An O atom (bonded to 2 In and 1 Ga; 3.62 Å from the defect) at an O vacancy holding one H (charge -1; as H on metal; the missing O was bonded to 2 In and 2 Ga; nearest metals Ga at 1.8 Å, Ga at 2.3 Å, In at 2.5 Å, Zn at 3.4 Å and In at 3.5 Å) in amorphous InGaZnO4 quenched at 270 K/ps was studied in DFT (r2SCAN) (remark: such values missed their lab check; a learned potential made the glass; the structure isn't a minimum in HSE06; it may ionize in a larger cell; metals trap two of the electrons, and in HSE06 such forms are almost never as stable as charge +1; includes a lasting rearrangement of the glass), where its nuclear quadrupole coupling constant C_Q of ¹⁷O equals 4.82 MHz and its quadrupole asymmetry parameter η equals 0.25.